Simulation summary

SnGe3Si8 (P3m1, #156), neutral vacancy on the Ge sublattice (site 2 of 3), 36 atoms per supercell
functional: PW91
calculated gap between filled and empty levels: 0.000 eV

ScYN2 (P4/mmm), neutral N vacancy (next to 2 Sc and 4 Y), 32-atom cell
functional: GGA-PBEsol
calculated gap between filled and empty levels: 0.000 eV

AlGa2InAs4 (P3m1, #156), neutral vacancy on the As sublattice (next to 3 Ga and 1 In), 32 atoms per supercell
functional: PBE+D3(BJ)
calculated gap between filled and empty levels: 0.000 eV

Mo2W2S7Te (P3m1, #156), As-on-S substitution (site 5 of 7), substitution level 1/21
functional: HSEsol
calculated gap between filled and empty levels: 0.000 eV

PtHfSi (Pnma, #62)
functional: PBEsol0
calculated gap between filled and empty levels: 0.000 eV

Ge2InSbSe5 (P3m1, #156), neutral native Ge interstitial, 36 atoms per supercell
functional: r2SCAN0
remark: doubtful: the step to a band edge, which was taken from another method's bands, may not hold here
calculated gap between filled and empty levels: 0.000 eV

ordered W0.75Mo0.25Se2 (Pmm2, #25), neutral vacancy on the W sublattice (site 1 of 3), 24 atoms per supercell
functional: TPSS
remark: doubtful: the moment doesn't fit the electron count, so bands are partly filled on this k-mesh
calculated gap between filled and empty levels: 0.000 eV

tantala (Cmmm, #65), N-on-O substitution (site 2 of 3), 5% N doping
functional: HSE06@PBE
calculated gap between filled and empty levels: 2.161 eV
net spin moment of the cell: 1 μB
largest spin moment on one atom: 0.244 μB